DFT-r2SCAN run on ScRh3 (Pm-3m), (221) surface finished: work function = 4.14 eV
DFT-r2SCAN run on SnV6O12 (R-3), (0001) surface plane finished: work function = 4.97 eV
DFT-r2SCAN run on B2 LuRh, (221) surface plane finished: work function = 3.31 eV
r2SCAN+rVV10 run on Dy4Se3 (R-3m), (0001) surface plane finished: work function = 3.79 eV